Simulation summary

Formula & Functional & Remark & 0 K thermochemical threshold energy [eV] \\
\hline
DEA reaction of an isolated S(OH) molecule yielding S⁻ and neutral OH & r²SCAN-D4//ωB97X-D3(BJ) & not checked against measurements & 1.18 \\
the gas-phase dissociative electron attachment e⁻ + MgCl(OEt) → MgCl⁻ + OEt & B2GP-PLYP-D3(BJ)//ωB97X-D3(BJ) & not checked against measurements; a structure keeps a stray imaginary mode & 2.55 \\
electron-induced dipolar dissociation of gaseous RhFCl$_{2}$ into Cl⁻ and RhFCl⁺ & r²SCAN-D4//ωB97X-D3(BJ) & not checked against measurements; a ground state's spin is unsure & 9.25 \\
dissociative attachment process e + BiI$_{3}$ → I + BiI$_{2}$⁻ in the gas phase & ωB97M-V//ωB97X-D3(BJ) & not checked against measurements & -0.80 \\
the gas-phase dissociative electron attachment e⁻ + RhCp(CO)(PMe3) → Rh(CO)(PMe3)⁻ + Cp & ωB97M-V//ωB97X-D3(BJ) & not checked against measurements & 2.83 \\
gas-phase ion-pair formation e⁻ + Mo(NtBu)(NH2) → Mo(NtBu)⁺ + NH2⁻ + e⁻ & ωB97M-V//ωB97X-D3(BJ) & not checked against measurements & 9.29 \\
the gas-phase dissociative ionization e⁻ + AlMe(iBu) → Al(iBu)⁺ + CH3 + 2 e⁻ & ωB97M-V//ωB97X-D3(BJ) & not checked against measurements & 8.99 \\
gas-phase ion-pair formation e⁻ + ZrEtCl3 → ZrCl3⁻ + C2H5⁺ + e⁻ & r²SCAN-D4//ωB97X-D3(BJ) & not checked against measurements; a ground state's spin is unsure & 9.65 \\